| crystal | theory | remark | 0 K dissociation energy [eV] |
|---|---|---|---|
| the gas-phase dissociation MgCl(NEtMe)⁻ → Mg(NEtMe)⁻ + Cl | ωB97M-V//ωB97X-D3(BJ) | not checked against measurements | 4.34 |